| Compound | System | Theory | Remark | W 4f7/2 BE (vs. E_F, one-point calibration to experiment) [eV] | W 4f7/2 core-level shift with respect to the substrate line [eV] |
|---|---|---|---|---|---|
| W(110) (clean surface) | surface W atom (bonded to 10 W, and to As of the adsorbate; 0.1 Å above the adsorbate-free surface's top heavy atom) beside reacted AsH3 (split into As (on W) and 3 × H (on W)), 0.88 nm⁻² coverage | PBEsol ΔSCF on r2SCAN+rVV10 geometries | its lab check passed, but had no case like this; other products may be lower | 31.26 | -0.13 |